Computed values

rev-vdW-DF2 predicts that CuFeSeTe (space group Pmm2) has a d_max from Se to its first coordination shell of 2.424 angstrom.

r2SCAN meta-GGA gives ordered CdS0.25Se0.5Te0.25 (space group Pm) (-2% biaxial strain in the (001) plane) a d_max from Se to its first coordination shell of 2.692 angstrom and a strain component in the direction normal to (001) of 2.234 %.

rev-vdW-DF2 gives MoNbSe8W2 (space group Pmm2) a d_max from Se to its first coordination shell of 2.599 angstrom.

GGA-PBE gives Ge3SSeTe (space group P3m1) (-2.25% biaxial strain in the (11-20) plane) (remark: doubtful) a d_max from Se to its first coordination shell of 3.066 angstrom.

GGA-PBE gives GeSc2SeTe3 (space group Imm2) (+1.5% biaxial strain in the (100) plane) a d_max from Se to its first coordination shell of 2.898 angstrom and a strain component in the direction normal to (100) of -0.327 %.

r2SCAN meta-GGA gives Nb2Pd3Se8 (space group Pbam) a d_max from Se to its first coordination shell of 2.647 angstrom.

GGA-PBE predicts that Cu2FeSe4Sn (space group Fmm2) (-0.8% biaxial strain in the (100) plane) has a d_max from Se to its first coordination shell of 2.668 angstrom and a strain component in the direction normal to (100) of 0.686 %.

PBE+D3(BJ) predicts that ordered W0.75Mo0.25Se2 (space group Pmm2) has a d_max from Se to its first coordination shell of 2.536 angstrom.